Calculated properties

crystal; symmetry; system; functional; remark; result
Ca2Pd2Ag; Immm; -; LDA; doubtful: it includes the strain energy of another functional's geometry; energy of formation -0.6 eV per atom
ordered GeS0.5Te0.5; Pmc2_1; Al at the Ge position (Al_Ge) (next to 1 S), substituted fraction x = 1/16; rVV10; doubtful; "net spin moment of the cell 0.091 μB; largest spin moment on one atom 0.012 μB"
Fe1 Ni1 Pd1; I4mm; -; PBEsol+SOC; -; "density of states within about 0.2 eV of the Fermi level 0.787 states/eV per atom; largest spin moment on one atom 2.758 μB; largest orbital moment on one atom, in size 0.048 μB"
C1 Cl6 Se1 Sr6; P4/mmm; neutral C-on-Cl antisite (C_Cl) (site 1 of 3), 28 atoms per supercell; PBE0; -; "calculated widest gap near the Fermi level 0.389 eV; calculated gap between filled and empty levels 0.000 eV; net spin moment of the cell 3 μB; largest spin moment on one atom 0.743 μB"
beta1-Cu3Al; Fm-3m; -; HSE03; -; density of states within about 0.4 eV of the Fermi level 0.235 states/eV per atom
Co1 Pt4; C2/m; Al at the Pt position (Al_Pt), substituted fraction x = 1/24; r2SCAN; -; substitution energy -2.3 eV
ilmenite-type ZnGeO3; -; -; GW (G₀W₀@r²SCAN); -; calculated band gap 4.8 eV
La1 Mg1 Zn1; P31m; Ni at the Zn position (Ni_Zn) (next to 6 La and 3 Mg), substituted fraction x = 1/9; MS0; doubtful: it includes the strain energy of another functional's geometry; substitution energy 0.3 eV
Bi1 O6 Sb1 Sr2; R3; -; PBEsol; -; "density 6.445 g/cm³; mean distance to the nearest neighbour 2.139 Å; lattice constant a 5.877 Å; lattice constant c 15.56 Å; mean distance from Bi to its 6 nearest neighbours 2.393 Å; mean distance from Sb to its 6 nearest neighbours 2.018 Å"
scheelite-type BaWO4; -; (001) surface plane, d_slab = 6.3 Å; r2SCAN; -; "mean distance to the nearest neighbour 1.944 Å; distance between the film's outermost nuclei 4.873 Å; shortest distance between two atoms 1.772 Å"
Pd1 Ta1; P4/nmm; Lu at the Pd position (Lu_Pd), substituted fraction x = 1/16; r2SCAN; -; "lattice constant a 3.299 Å; lattice constant c 6.132 Å; mean distance from the doped site to its 14 nearest neighbours 3.019 Å; change in volume per atom 1.767 %"
ordered Mg0.2Cd0.4Zn0.4S; Imm2; -; PET-OMAD-S (machine-learned potential); -; lowest optical phonon at the zone centre (negative if imaginary) 42.47 cm⁻¹
Ag2Cu3Al; P2/m; (001) surface, 13.1 Å film; r2SCAN; -; "mean distance to the nearest neighbour 2.566 Å; distance between the film's outermost nuclei 11.13 Å; shortest distance between two atoms 2.507 Å"
Br2 Cl3 Cs2 O1 W1; Fmm2; -; r2SCAN; doubtful: the average over energy may be far from the value at the Fermi level itself, and can even change the other way; density of states within about 0.4 eV of the Fermi level 0.288 states/eV per atom
O6 Sr2 Ta1 Y1; P2_1/c; Ru at the Ta position (Ru_Ta), substituted fraction x = 1/4; HSE06; doubtful: differences from other cells or methods may come from unequal k-meshes, smearings or other settings; largest spin moment on one atom 1.879 μB
Ni4 Si3 Ti1; Cmm2; -; LDA; -; density of states within about 0.4 eV of the Fermi level 0.505 states/eV per atom